Formula & Symmetry & Functional & Minimum titanium–oxygen bond distance d_min [Å] & Minimum nickel–oxygen bond distance d_min [Å] & Minimum manganese–oxygen bond distance d_min [Å] \\
\hline
NiMnTi2O6 & R3 & r²SCAN+U & 1.88 & 2.07 & 2.09 \\